Computed values

Crystal & Symmetry & Case & Theory & Remark & Result & observed \\
\hline
Si-II(110) slab & - & film 11.9 angstroms in thickness & LDA & - & E$_{vac}$ − E$_F$ 4.91 eV & Si (Fd-3m): work function = 4.7 eV (single crystal, (110) face, clean reconstructed surface) \\
cotunnite-type BaCl$_2$ & - & neutral Ba vacancy defect, calculated in a cell of 24 atoms & r2SCAN & - & mean outward NN displacement Δr around the defect -0.045 angstrom; largest displacement of a host atom 2.164 angstrom & - \\
CoCu(11$\bar{2}$0) slab & P$\bar{6}$m2 & film 7.4 angstroms in thickness & RPBE & doubtful: it includes the strain energy of another functional's geometry & surface energy per unit area 1.67 J m-2 & - \\
TiAg(110) slab & P4/nmm & film 4.0 angstroms in thickness & r2SCAN & - & electronic DOS in a window of about ±0.2 eV centered on the Fermi energy 1.185 states/eV per atom & - \\
BiPO$_5$ & Cc & substitutional Ge impurity at the Bi site, 1/6 substitution & PBEsol & doubtful: it includes the strain energy of another functional's geometry & substitution energy 1.49 eV & - \\
CsRbNaScF6 & F-43m & - & HSE06 & doubtful: it includes the strain energy of another functional's geometry & energy relative to the composition-weighted average of Rb$_2$NaScF$_6$ and Cs$_2$NaScF$_6$ in their Fm$\bar{3}$m forms 3.005 meV per atom & - \\
GaAl$_2$ & - & slab cut parallel to the (001) plane, ~9 Å thick ({111} of the parent cubic lattice) & r2SCAN & - & E$_{vac}$ − E$_F$ 4.03 eV & - \\
ordered KBr$_{0.25}$Cl$_{0.75}$ & Im$\bar{3}$m & - & revPBE & - & effective mass of electrons 0.39 m_e & - \\